{"formula": "VAl10", "sg": "Fd-3m", "xc": "r2SCAN", "average V vibrational frequency ω_av [cm^-1]": 281, "average Al vibrational frequency ω_av [cm^-1]": 242}
{"formula": "orthorhombic Ba2N2Si", "sg": "Cmce, No. 64", "xc": "r2SCAN", "single-axis rms displacement u_rms (Ba, 0 K) [Å]": 0.040, "single-axis rms displacement u_rms (Si, 0 K) [Å]": 0.053, "single-axis rms displacement u_rms (N, 0 K) [Å]": 0.069}
{"formula": "tetragonal Cl2CuH4O4Pb2", "sg": "P4mm, No. 99", "xc": "r2SCAN+rVV10 and HSE06", "remark": "signs depend on the cell's orientation", "piezoelectric tensor component e15 [C m⁻²]": 0.02, "piezoelectric tensor component e31 [C m⁻²]": 0.07, "piezoelectric tensor component e33 [C m⁻²]": 0.05}
{"formula": "α-Ce(SO4)2·4H2O", "xc": "r2SCAN+rVV10", "remark": "without LO-TO splitting", "ω_max(Γ) [cm^-1]": 3473}